Calculated properties

free-standing HfO₂ slab (parent phase: polar orthorhombic Pca21, orientation: (001), cation layers: 2), polar axis c, with 2 H2O taken up on each face per 26 Å² cell / r2SCAN+rVV10 (remark: the same calculation in HSE06 missed its lab check; it may have no barrier to the lower form; sensitive to the arrangement of H; only metastable; the k-mesh can miss a band edge) / ionisation energy I from bulk Ev at the surface with positive bound charge 5.48 eV / IP (bulk VBM, P⁻ surface) 5.87 eV
WSi₂ (tungsten silicide) [I4/mmm], vacancy-mediated migration of iridium, on W's site, paired with a vacancy of W / optB86b-vdW on r2SCAN geometries (remark: the same calculation in r2SCAN missed its lab check; may not be converged with the cell's size; an upper bound) / activation energy of diffusion at a fixed vacancy concentration 5.99 eV
amorphous Ga-Zn oxide (Ga:Zn = 2:1), O atom (bonded to 3 Ga; 2.20 Å from the defect) at an O vacancy holding two H (charge +2; as one H on metal and a hydroxyl; the missing O was bonded to 2 Ga and 1 Zn; nearest metals Zn at 1.7 Å, Ga at 1.8 Å, Ga at 3.1 Å, Ga at 3.3 Å and Ga at 3.3 Å) / HSE06 on r2SCAN geometries (remark: such values missed their lab check; a learned potential made the glass; includes a lasting rearrangement of the glass) / ¹⁷O C_Q 5.28 MHz
lone copper adatom on monolayer WS₂ / rev-vdW-DF2 (remark: the same calculation in r2SCAN+rVV10 missed its lab check on metal adatoms) / adsorption energy relative to the free atom (negative = bound) -1.121 eV
ordinary Si–O bond in the vicinity of the interface of amorphous La₂O₃ on amorphous SiO₂, 2.7 Å into the amorphous SiO2 from interface 1, total charge 0, reaction: Si-O + NH3 → Si-NH2 + H-O / r2SCAN+rVV10 + transition-state theory with a kT/h prefactor (remark: one path at one site in one model; not checked against measurements) / log₁₀ of the forward reaction rate (s⁻¹) including zero-point energy at 125 °C -18.9 / log₁₀ of the forward reaction rate (s⁻¹) including zero-point energy at 400 °C -5.7 / log10 of the reverse-reaction rate per second with zero-point vibrational energy correction, 125 °C -18.1 / log10 of the reverse-reaction rate per second with zero-point vibrational energy correction, 400 °C -5.2
bare bixbyite Y2O3(111), etch step SOCl2(g) → Cl (on 3 Y) + SOCl (on 1 O and 1 Y) (SOCl2 breaking its S-Cl bond), 1.94 nm² cell / rev-vdW-DF2//r2SCAN+rVV10 (remark: not checked against measurements) / initial-state adsorption energy Ead (negative for binding) -1.17 eV / reaction energy from separated reactants to product -3.63 eV
otherwise clean (110)-oriented GaSb surface, reaction C(CH3)3* → H* + CH2C(CH3)2(g) (β-hydride elimination; the group's β H atom goes to a surface Sb atom that is bonded to its site) at two bonded surface atoms (Ga-C(CH3)3 and bare Sb), 1.58 nm² cell / rev-vdW-DF2//r2SCAN+rVV10 (remark: not checked against measurements; a lower path may exist) / kinetic barrier, largest minimum-to-TS energy rise 1.91 eV / barrier for the back reaction of the adsorbed products 0.57 eV
bare Ni(111), etch step NF3(g) → 2 F (each on 3 Ni) + NF (on 3 Ni) (NF3 breaking its N-F bond), 0.83 nm² cell / r2SCAN+rVV10 (remark: not checked against measurements) / binding energy of the reactant on the surface before reaction (negative if bound) -0.44 eV / reaction energy from the separated reactants to the product -6.03 eV